Computed values

compound & symmetry & system & functional & remark & result \\
\hline
Pb3SSeTe & Imm2 & (010) surface, 12.6 Å film & HSE06@PBE & - & E_vac − E_VBM 4.9 eV \\
BNbS4 & I41/amd & - & MACE-MPA-0 (machine-learned potential) & - & E_form -0.6 eV/atom \\
VSiGe & F222 & - & LAK & - & electronic DOS in a window of about ±0.4 eV centered on the Fermi energy 0.489 states/eV per atom \\
EuZn2PAs & P3m1 & (11-20)-oriented surface, thickness t = 6.1 Å & r2SCAN & doubtful & electronic DOS in a window of about ±0.2 eV centered on the Fermi energy 0.417 states/eV per atom \\
OsFe2NiB4 & Pm & - & MS2 & - & computed electronic band gap 0.0 eV \\
Ta2NbC2Si & I4mm & Mo_Nb defect, sublattice concentration 1/5 & PBE & - & a 3.086 Å; c lattice constant 17.71 Å; average distance from the dopant site to its 5 nearest neighbors 2.180 Å; ΔV/V (per-atom volumes) -0.625 % \\
ThSi & P63/mmc & neutral Vac_Si defect, silicon-rich, 32 atoms/cell & r2SCAN & - & E_form 2.0 eV \\
WTiSi2 & P-6m2 & - & PBE & - & a 2.962 Å; c lattice constant 7.890 Å \\
γ-WO3 & - & neutral Vac_O defect (site 1 of 6), supercell of 32 atoms & PBE & - & displacement d_max of the most displaced host atom 0.381 Å \\
Pt2Ga3 & P-3m1 & Sn_Ga defect (11-fold site), 11.1% Sn doping & PBEsol & - & electronic DOS in a window of about ±0.4 eV centered on the Fermi energy 0.213 states/eV per atom \\
SnGeF4 & C2221 & - & PBE & - & E_form -2.2 eV/atom \\
KNa2Cl3 & Immm & - & PBEsol & - & polycrystalline transverse sound velocity 2.404 km s⁻¹; elastic-constant Debye temperature T_D 272.7 K \\